First-principles data

AgI3 in R-3m by r2SCAN meta-GGA → average volume per atom 39.7 A^3/atom
Mo₄CoRh in F4̄3m, cubic by r2SCAN meta-GGA → density of states within about 0.2 eV of the Fermi energy 0.690 states/eV per atom, electron spin polarization in an energy window around E_F 3.88 %, shear modulus (VRH average) 85.53 GPa, Hill-averaged Young's modulus 226.6 GPa, elastic stiffness constant C11 311.0 GPa, elastic stiffness constant C12 167.9 GPa